Calculated properties

MnRh2Zn (space group Fm-3m) by r2SCAN → reflectance (λ = 450 nm) 53 %, reflectance (λ = 550 nm) 54 %, reflectance (λ = 633 nm) 56 %, reflectance (λ = 650 nm) 56 %